Calculated properties

## R3m indium monoselenide (0001) on a P212121 rubidium pentasulfide (001) substrate
r2SCAN+rVV10 results
interface separation energy: 0.22 J/m2
d_min (film–substrate): 3.44 Å
interface dipole potential step ΔV: 0.18 eV

## GaTe on BiI3
r2SCAN+rVV10 with HSE06 band edges results
conduction band offset (GaTe relative to BiI3): 1.106 eV

## largely disordered Al3Pb electrode on a-HfO2, with 7 interfacial O atoms per nm²
r2SCAN results
remark: a learned potential made the glass
vacuum work function of the electrode cleaved from the insulator: 4.467 eV

## P63mc beryllium oxide (11-20) on a Pnnm calcium bromide (110) substrate
r2SCAN+rVV10 results
interface separation energy: 0.25 J/m2
d_min (film–substrate): 2.44 Å
interface dipole potential step ΔV: 0.00 eV

## P63mc aluminum nitride (11-20)/F-43m SiGe(110)
r2SCAN+rVV10 with HSE06 band edges results
valence band offset (AlN relative to SiGe): -3.12 eV
conduction band offset (AlN relative to SiGe): 1.52 eV

## Pm-3n Nb3Te(110) on top of F-43m aluminum phosphide (110)
r2SCAN+rVV10 with HSE06 band edges results
remark: this method failed a lab check: a barrier's change between two metals on one substrate
ΦBn: 0.66 eV
ΦBp: 1.60 eV

## P-6m2 LiPd(10-10) on an Ia-3 holmium oxide (110) substrate
r2SCAN+rVV10 results
d_min (film–substrate): 1.78 Å
interface dipole potential step ΔV: 1.43 eV

## I-42d cadmium tin arsenide (101) on a F-43m gallium nitride (110) substrate
r2SCAN+rVV10 results
interface separation energy: 0.65 J/m2
d_min (film–substrate): 2.22 Å
interface dipole potential step ΔV: -0.25 eV

## F as an interstitial at the interface of TiN(111) on 4H-SiC(0001), 3.05×10¹⁴ per cm²
r2SCAN results
remark: the contact is strongly strained; the reference site may not be converged; an idealized interface; this method failed its lab check on Si and Ge
segregation energy from bulk 4H-SiC: -1.67 eV
impurity segregation energy (interface minus bulk TiN): -1.18 eV
energy of transferring the impurity from bulk 4H-SiC into bulk TiN: -0.49 eV

## Fm-3m Pt(111) on P2/c ZnWO4(010)
r2SCAN+rVV10 results
remark: this method failed a lab check: work of separation
interface separation energy: 0.84 J/m2

## HfGa3 on ZnO(10-10)
r2SCAN with HSE06 band edges results
remark: this method failed its lab check
ΦBn: -0.40 eV
ΦBp: 2.90 eV

## AlSb/In0.4375Al0.5625As0.1875Sb0.8125 on GaSb(001)
HSE06 + SOC results
conduction band offset (In0.4375Al0.5625As0.1875Sb0.8125 relative to AlSb): -0.186 eV
valence band offset (AlSb relative to In0.4375Al0.5625As0.1875Sb0.8125): -0.184 eV
theoretical bandgap of AlSb: 1.456 eV
theoretical bandgap of In0.4375Al0.5625As0.1875Sb0.8125: 1.087 eV

## crystalline TiWN2 on amorphous ZrO2
r2SCAN with HSE06 band edges results
remark: a learned potential made the glass; doubtful
ΦBp: 4.216 eV

## silver(001)/silica(100) (rutile type) interface
r2SCAN+rVV10 with HSE06 band edges results
ΦBn: 2.02 eV
lab value: Ag on SiO2 (amorphous): Schottky barrier for electrons 4.2 eV (film, metal Fermi level to SiO2 conduction band edge)

## Hf3Ti electrode on a-HfSiO4
r2SCAN with HSE06 band edges results
remark: a learned potential made the glass; doubtful
ΦBp: 4.852 eV

## B in place of Ge or Si at the interface of PtSi(110) on Si0.5Ge0.5(111), 1.25×10¹⁴ per cm²
HSE06 results
remark: the Fermi level reaches a band edge; an idealized interface; the same calculation in r2SCAN failed its lab check
Schottky barrier height change for electrons relative to the clean interface: 0.01 eV